DFT results

Q: What does HSE06 hybrid DFT give for ordered Hg0.25Zn0.75S0.75Te0.25 (space group No. 156)?
A: The heat of formation is -0.6 eV atom⁻¹.